ordered Hf₀.₅Zr₀.₅O₂ (space group P1̄, No. 2), substitutional aluminum on the hafnium site (Al_{Hf}), ordered alloy by r2SCAN with HSE06 band edges + a polaron self-interaction correction (remark: a charge may not be stable; this method missed its lab check on levels) → 0–0 transition energy for electron capture starting from charge state 0 4.29 eV, Franck-Condon shift dFC for capture of an electron by a center of charge 0 1.22 eV, ⟨ħω⟩ (e⁻ capture, initial q = 0) 53 meV, HR factor S, lower limit (e⁻ capture, charge state 0) 23.0, classical electron capture barrier for charge state 0 1.93 eV, luminescence band width at 300 K for capture of an electron by the defect with charge 0 0.68 eV
amorphous InGaZnO4 of low density (5.24 g/cm³), H atom (neighbours Ga at 1.71 Å (which has 2 O), Ga at 1.77 Å (3 O); nearest O at 2.70 and 2.72 Å) at an O vacancy holding one H (charge 0; as H on metal; the missing O was bonded to 2 Ga and 1 Zn; nearest metals Ga at 1.7 Å, Ga at 1.8 Å, Zn at 3.1 Å, Zn at 3.4 Å and In at 3.8 Å) by r²SCAN (remark: a learned potential made the glass; this form is never the stable one in HSE06) → spin-up minus spin-down s-electron count in the atomic PAW sphere 0.025 electrons
magnesium- and zirconium-codoped wurtzite AlN, with 16.7% and 16.7% of cation sites occupied, respectively, (0001) thin film under +2% biaxial strain, one quasirandom Al₃₂Mg₈Zr₈N₄₈ supercell by LDA (remark: not checked against measurements) → longitudinal wave velocity along the c axis at constant electric displacement 8.17 km/s
the transition state of the gas-phase abstraction SnCl2 + H → SnCl + HCl, doublet path by ωB97X-D3(BJ) → Sn-Cl distance (breaking bond) 2.62 angstrom, order of the breaking tin-chlorine bond from Mayer analysis 0.59, H-Cl distance (forming bond) 1.65 angstrom, MBO of the forming H–Cl bond 0.42